{"formula": "N on O's site near the interface of amorphous SiO2 on amorphous InGaZnO4 (model 2)", "case": "within non-crystalline InGaZnO4, 1.5 Å from interface no. 1", "xc": "r2SCAN", "remark": "one site in one model; one charge is only metastable; the glass itself may hold the carrier; the same calculation in HSE06 missed its lab check", "transition level above valence band of amorphous InGaZnO4 (0/-1) [eV]": 2.01}
{"formula": "an O vacancy with added NH near the interface of amorphous Al2O3 on amorphous InGaZnO4", "case": "0.4 Å into the amorphous Al2O3 from interface 2", "xc": "TASK", "remark": "one site in one model; the passivant doesn't stay bonded at the defect; includes a wider rearrangement of the stack; an unsure charge correction; the same calculation in HSE06 missed its lab check", "transition level above valence band of amorphous InGaZnO4 (+4/+3) [eV]": 0.97, "transition level above valence band of amorphous InGaZnO4 (+3/0) [eV]": 0.69}